Computed values

[SCAN+rVV10] Ba₂Pt₂Al [R-3m], (10-10)-oriented surface, 3.8 Å thick (remark: doubtful: the cells may differ in a second way, such as a distortion that only some of them made, so their differences needn't come from the stated change): electronic density of states near the Fermi level (within about 0.2 eV) = 0.572 states/eV per atom
[DFT-PBEsol] Y₄PdAg₂Ga [R-3m]: electronic density of states near the Fermi level (within about 0.2 eV) = 0.698 states/eV per atom, Voigt–Reuss–Hill shear modulus = 32.98 GPa, E_VRH = 87.09 GPa, elastic stiffness coefficient c11 = 126.8 GPa, elastic stiffness coefficient c12 = 62.18 GPa, elastic stiffness coefficient c13 = 53.25 GPa
[BEEF-vdW] MoP [I41md], (110) surface, 6.8 Å film: electronic density of states near the Fermi level (within about 0.2 eV) = 0.857 states/eV per atom
[DFT-PBEsol] W₂Al₅ [P4/mbm], (100)-oriented surface, 18.2 Å thick: electronic density of states near the Fermi level (within about 0.2 eV) = 0.502 states/eV per atom